DFT results

Within r²SCAN+U, RhNiO4 [#109] is found to have an ε_2^inter(3 eV) of 5.6 and an ε_2^inter(5 eV) of 7.6.
Within r2SCAN, GaRh5Ca2Ge2 [#127] is found to have a formation energy of -0.69 eV per atom.
InNa3Cl6 [#163] was studied in r²SCAN+rVV10, where its per-atom electron population of the occupied In(5s) states equals 0.8, its In 5s-band center vs. VBM (occupied states) equals -5.43 eV, its per-atom electron population of the occupied In(5p) states equals 1.4, its per-atom electron population of the occupied Cl(3p) states equals 5.6 and its Cl 3p-band center vs. VBM (occupied states) equals -0.86 eV.
Within r2SCAN, NiYLa [#11] is found to have an ε_2^inter(3 eV) of 12 and an ε_2^inter(5 eV) of 5.6.
Mn2La3Ge7 [#65] was studied in r2SCAN, where its per-atom electron population of the occupied Ge(4s) states equals 1.5, its normalized first moment of the occupied Ge 4s projected density of states about E_F equals -8.44 eV, its per-atom electron population of the occupied Ge(4p) states equals 2.7 and its normalized first moment of the occupied Ge 4p projected density of states about E_F equals -2.76 eV.
Within r²SCAN+U, CrHPO3·2H2O [#19] is found to have a first-neighbor distance r(H–O) of 0.97 Å, a first-neighbor distance r(H–P) of 1.40 Å, a first-neighbor distance r(P–O) of 1.53 Å and a first-neighbor distance r(Cr–O) of 2.02 Å.
Within r2SCAN, BiCeNa2S4 [#10] is found to have a formation energy of -1.49 eV per atom.
C13H18N8 [#2] was studied in r²SCAN+rVV10, where its first-neighbor distance r(H–N) equals 1.00 Å, its first-neighbor distance r(C–H) equals 1.08 Å and its first-neighbor distance r(C–N) equals 1.29 Å.
RbTl2NpCl8 [P2/m] was studied in r²SCAN+rVV10, where its average volume per atom equals 30.9 Å3/atom.
C13H12Cl2O5 [#4] was studied in r²SCAN+rVV10, where its hull distance equals 246 meV atom⁻¹, its cohesive energy equals 4.90 eV per atom and its calculated density equals 1.69 g/cm³.
Cr3TeO8 [#186] was studied in r²SCAN+U, where its Cr spin moment magnitude (with SOC) equals 2.21 μB and its total spin magnetic moment with spin-orbit coupling equals 8.00 μB per formula unit.
Within r2SCAN, NbNaO3 [#31] is found to have an energy offset between the first and second valence bands of 0.00 eV.
C6H7NO3S [#29] was studied in r²SCAN+rVV10 shifted to the HSE06 gap, where its absorption threshold for vertical transitions at α = 1 μm⁻¹ equals 5.52 eV, its calculated onset energy in excess of the band gap E_g equals 0.00 eV, its absorption threshold for vertical transitions at α = 10 μm⁻¹ equals 5.60 eV, its absorption coefficient at 589 nm from direct transitions equals 0.00 per μm and its ideal PCE at 0.5 μm absorber thickness (direct transitions only) equals 0.0 %.
VO2(M1) was studied in HSE06, where its maximum absolute local magnetic moment on V (atomic-sphere integration) equals 0.80 μB.
Within HSE06, Cu3S2 [#113] is found to have a calculated E_g of 0.00 eV.
TiYAs [#139] was studied in r2SCAN (remark: With all its spins parallel, the crystal lies 28 meV per spin above this order in r2SCAN, which is far more than in the model. So its spins don't follow the model, and none of these values can be relied on), where its Curie-Weiss temperature θ_CW equals -24 K.
Within r2SCAN, CaLa2MgCo [P4/mmm] is found to have an interstitial electron count per f.u. of 0.19.
Within r2SCAN, Mg7La2 [#166] is found to have an elastic stiffness C11 of 61.6 GPa, an elastic stiffness C12 of 26.7 GPa, an elastic stiffness C13 of 22.4 GPa, an elastic stiffness C33 of 76.1 GPa, an elastic stiffness C44 of 24.3 GPa and an elastic stiffness C14 of 1.2 GPa.
Within r2SCAN, AlFeCr2 [#216] is found to have a saturation magnetisation μ_0M_s of 0.23 T.
Within r2SCAN, LaVO2(IO3)4·H2O [#4] is found to have an average QTAIM atomic volume of La of 17.9 Å³, an average QTAIM atomic volume of V of 6.6 Å³, an average QTAIM atomic volume of H of 1.5 Å³, an average QTAIM atomic volume of I of 17.1 Å³ and an average QTAIM atomic volume of O of 15.2 Å³.
YFeNiGe2 [I-4m2] was studied in r2SCAN, where its bulk modulus B_0 equals 117 GPa.
La2MnZnC [P4/mmm] was studied in r2SCAN, where its G equals 41.6 GPa, its elastic modulus (E) equals 104 GPa, its Poisson coefficient equals 0.25, its calculated density equals 6.10 g/cm³, its inverse volume compressibility equals 70.0 GPa and its A_U equals 0.87.
Within r2SCAN, V3NiC [P21/m] is found to have a resistivity × MFP, worst axis of 24.8 ×10⁻¹⁶ Ω m² and a transport spin polarization of 7 %.
alpha-V2Mn2O7 [#2] was studied in r²SCAN+U, where its elastic stiffness C24 equals -3.6 GPa, its elastic stiffness C25 equals -5.6 GPa, its elastic stiffness C26 equals -5.2 GPa, its elastic stiffness C34 equals 2.1 GPa, its elastic stiffness C35 equals -6.0 GPa and its elastic stiffness C36 equals -1.9 GPa.
Within r2SCAN, Co3Fe [#10] is found to have a G of 109 GPa, an elastic modulus (E) of 277 GPa, a Poisson coefficient of 0.27, a calculated density of 8.63 g/cm³, an inverse volume compressibility of 202 GPa and an A_U of 0.87.
Within r²SCAN+U+rVV10, MnCu2KCl6 [#15] is found to have a plasma frequency of 0.43 eV, a root-mean-square Fermi velocity of 0.48 ×10⁵ m/s, a product of resistivity and mean free path of 141 ×10⁻¹⁶ Ω m², a smallest intraband plasma frequency of 0.26 eV, a maximum plasma frequency of 0.56 eV and a product of bulk resistivity and mean free path (ρ_0λ) along the optimal axis of 84.2 ×10⁻¹⁶ Ω m².
Cu2EuKTe4 [#99] was studied in r²SCAN+rVV10, where its net spin moment equals 0.85 Bohr magnetons per atom.
Within r2SCAN, V8CN2 [#12] is found to have a g(E_F) of 0.61 per eV per atom.
V4Co2N [Fd-3m] was studied in r2SCAN, where its bulk modulus B_0 equals 240 GPa.
ZnBaGeO4 [#173] was studied in r2SCAN, where its effective mass of conduction electrons within the a–b plane equals 0.39 m_0 and its c-axis electron effective mass equals 0.43 m_0.
Within r²SCAN+rVV10, Yb3SbI2Br [P4/mmm] is found to have a calculated band gap with SOC of 0.00 eV.
Within r2SCAN, CaSrSi2P4 [#82] is found to have an electron density-of-states effective mass of 2.4 m_0, an effective density of states in the conduction band at 300 K of 9.2e+19 per cm³, a CB1–CB2 separation of 0.27 eV, a m_h* of 0.48 m_0, a m_dh* of 0.50 m_0 and a N_v at 300 K of 8.8e+18 per cm³.